Formula; System; Theory; Remark; Ga 2p XPS binding energy shift vs. the mean over Ga atoms in the defect-free film [eV]
low-density amorphous structure of InGaZnO4 at 5.53 grams per cubic centimetre; "Ga atom (with a share of the trapped electrons; neighbours O at 1.86, 1.87 and 1.94 Å; nearest metal In at 2.76 Å; 1.69 Å from the defect) at an O vacancy (charge 0; the missing O was bonded to 2 In and 2 Ga; nearest metals Ga at 1.7 Å, In at 1.8 Å, In at 2.4 Å, Ga at 2.5 Å and In at 3.3 Å)"; LAK ΔSCF on r²SCAN geometries; "not checked against measurements; a learned potential made the glass"; -0.48